r2SCAN run on amorphous In-Ga-Zn oxide (In:Ga:Zn = 4:1:1), 20 O atoms (those within 4 Å of the defect) at an O vacancy holding one H (charge -1; as H on metal; the missing O was bonded to 2 In, 1 Ga and 1 Zn; nearest metals Zn at 1.8 Å, In at 1.8 Å, Zn at 2.5 Å, In at 2.7 Å and In at 3.5 Å) (remark: not checked against measurements; a learned potential made the glass; it may ionize in a larger cell; metals trap two of the electrons, and in HSE06 such forms are almost never as stable as charge +1; without the cell's charged background, about 0.2 eV higher per unit of positive charge) finished: mean initial-state O 1s binding-energy shift (relative to the same atoms without the defect) = -0.02 eV
r2SCAN run on single F atom inserted into amorphous W2N, mean over cells, without zero-point energy (remark: not checked against measurements; the glass itself settled at a site, which makes this unsure; a most stable site has a host atom moved to another place, and a lower one may have been missed; a cell of the glass isn't fully settled; leaves out a cell with no converged saddle; for H in metallic glasses such barriers are mostly above the measured ones; a learned potential made the glass) finished: activation energy of diffusion = 2.91 eV
r2SCAN run on wurtzite Al0.75Sc0.25N with B on 8.33% of the cation sites, stress-free, one quasi-random Al32Sc12B4N48 cell, single domain (remark: not checked against measurements) finished: piezoelectric constant e33 = 2.15 C/m², piezoelectric constant e31 = -0.57 C/m², piezoelectric constant e15 = -0.25 C/m², piezoelectric constant e31,f of a clamped film = -1.63 C/m²
rev-vdW-DF2//r2SCAN+rVV10 run on fluorinated monoclinic HfO2(-111) surface at a F coverage of 18.3 nm⁻², ligand transfer F* + NbCl5 → Cl* + NbFCl4, which hands Cl to a top Hf atom (originally bonded to 5 F and 3 O), 1.31 nm² cell (remark: not checked against measurements; the product has a lower form; the starting site has a lower form; the surface is metastable, as it has a lower form) finished: reaction energy (from the separated reactants to the separated products) = 0.44 eV, desorption energy of the gaseous product = 1.17 eV
r2SCAN+rVV10 run on initially bare rutile TiO2(110), after adsorbing 7.8 HCl per nm², 1.15 nm² cell (remark: a rebuilt layer, which a real surface needn't reach; from a provisional projection; sensitive to the slab's thickness) finished: mean ICOHP of the intact back bonds to O before the modification (surface Ti bonded to 1 Cl of the added atoms) = -4.24 eV, mean ICOHP of the intact back bonds to O after the modification (surface Ti bonded to 1 Cl of the added atoms) = -4.21 eV
r2SCAN+rVV10 run on (Zn, V)-codoped w-AlN with Zn on 16.7% and V on 8.33% of cation sites, stress-free, one quasi-random Al36Zn8V4N48 cell, uniform polarization reversal through the layered hexagonal structure (remark: not checked against measurements; a structure wasn't relaxed in its final electronic state; a structure has almost no gap, so the k-mesh may be too coarse) finished: switching barrier = 222.4 meV per formula unit, energy of the reversed state relative to the start, with the dopants left in place = 4.3 meV per formula unit
r2SCAN run on aluminum phosphide in F-43m, Frank partial of interstitial type, Burgers vector 1/3⟨111⟩, line along ⟨110⟩, fault plane (111), lowest core structure found, dipole array with cores 19 Å apart (remark: the same calculation in HSE06 missed its lab check) finished: highest filled level above the bulk valence band (over both cores, with a bulk gap of 1.92 eV) = 1.14 eV, lowest empty level above the bulk valence band (over both cores, with a bulk gap of 1.92 eV) = 1.40 eV
rev-vdW-DF2 run on surface reaction CHCHCHCHCH* → CHCHCCHCH* + H* on the Si-terminated PtSi(011) surface (axes b < a < c) finished: C-H distance in the transition state (breaking bond) = 1.55 Å, magnitude of the transition state's imaginary frequency (rigid slab) = 1098 cm-1, net Bader charge on the adsorbate in the transition state = -1.76 e, zero-point correction to the forward barrier = -0.14 eV
r2SCAN ΔSCF run on zinc-blende Si0.5Ge0.5, interstitial H (H_i), an ordered alloy, charge +1, atom: Si with 1 H at 1.56 Å and 3 Ge at 2.38 Å, 1.6 Å from the defect (remark: such values missed their lab check; one k-point can split like atoms by about 0.3 eV; the frozen core may make Si's shifts 10 to 20% too large) finished: initial-state part of the Si 2p shift (relative to the perfect crystal) = 0.72 eV
r2SCAN+rVV10 run on CF4 adsorbed on bare α-Al2O3(0001), coverage 0.73 per nm², intact finished: deformation energy of the surface = 0.07 eV, deformation energy of the adsorbate = 0.11 eV, interaction energy of the deformed adsorbate and surface = -0.63 eV, nonlocal dispersion term of the adsorption energy = -0.19 eV, zero-point energy change on adsorption = 0.02 eV, highest harmonic wavenumber of the adsorbate = 1321 cm-1
r2SCAN run on amorphous In-Ga oxide (In:Ga = 1:1), O atom (bonded to 1 In and 2 Ga; to 2 In and 2 Ga without the defect; 3.32 Å from the defect) at interstitial H (charge -1; as H on metal; nearest metals Ga at 1.7 Å, In at 2.0 Å, Ga at 3.3 Å, In at 3.3 Å and In at 3.4 Å) (remark: such values missed their lab check; a learned potential made the glass; usually not the lowest form at this charge) finished: quadrupole coupling C_Q of ¹⁷O = -2.94 MHz, field-gradient asymmetry η = 0.85
optB88-vdW on rev-vdW-DF2 geometries run on clean TiN(100) surface, ordered monolayer of the phosphonic acid C12H11O3P (R-PO(OH)2 → RPO3H* + ½ H2, R = biphenyl-4-yl) (remark: this kind of calculation missed its lab check) finished: packing density with the lowest energy per molecule (out of 3.2, 3.74 and 4.48) = 3.74 molecules/nm²